Calculated properties

Crystal, System, Functional, Remark, "Log10 of the rate per bond in s⁻¹ (in equilibrium with the gas at 1 bar, 400 °C)", "Log10 of the rate per bond in s⁻¹ (in equilibrium with the gas at 1 bar, 900 °C)"
amorphous Si:H at 10 at.% H concentration (cell composition H₁₂Si₁₀₈), "reaction Si-Si + NH3 → Si-NH2 + H-Si of one molecule with one Si-Si bond, scission of a representative 2.37 Å Si–Si bond, attacked end attached to 4 Si, leaving end to 4 Si at 90°, 96° and 116° relative to the scissile bond", transition-state theory on r2SCAN+rVV10, not checked against measurements; a learned potential made the glass; other bonds change too; some cells of the glass have a lower form; the highest of 2 saddles; no tunnelling or back reaction, -17.2, -8.0